Si dangling bond (backed by two N and one O) with added H near the interface of Si4O5N2 on Si(001), 1.9 Å into the amorphous Si4O5N2 from interface 1 / r²SCAN (remark: one site in one model; this method missed its lab check) / Si-H bond length (charge state 0): 1.463 Å / harmonic Si-H stretch wavenumber (charge state 0): 2329 cm-1 / anharmonic Si-H stretch wavenumber (charge state 0): 2266 cm-1 / harmonic Si-D stretch wavenumber (charge state 0): 1675 cm-1 / anharmonic Si-D stretch wavenumber (charge state 0): 1643 cm-1
Si dangling bond (backed by two Si and one Ge) with added H near the interface of HfO2/SiO2 on Si0.5Ge0.5(001) strained to Si, 0.6 Å into the Si0.5Ge0.5 from interface 1, the upper (001) face of Si0.5Ge0.5 against SiO2 / r²SCAN (remark: one site in one model; this method missed its lab check) / Si-H bond length (charge state 0): 1.492 Å / harmonic Si-H stretch wavenumber (charge state 0): 2161 cm-1 / anharmonic Si-H stretch wavenumber (charge state 0): 2091 cm-1 / harmonic Si-D stretch wavenumber (charge state 0): 1555 cm-1 / anharmonic Si-D stretch wavenumber (charge state 0): 1518 cm-1